compound & theory & remark & exchange rate per path with a surface atom at 25 °C [s⁻¹] & exchange rate per path with a surface atom at 100 °C [s⁻¹] & exchange rate per path with a surface atom at 250 °C [s⁻¹] & exchange rate per path with a surface atom at 400 °C [s⁻¹] \\
\hline
single adsorbed iridium atom on (111)-oriented aluminum strained 1.5% in biaxial tension & transition-state theory on r²SCAN+rVV10 & not checked against measurements; the adatom is metastable, as it's lower once it enters or rearranges the surface; it's partly embedded in the top layer; the prefactor is assumed, and may be tenfold off; only a scale, as the barrier is under 3 kT & 3e+12 & 4.3e+12 & 7.2e+12 & 1e+13 \\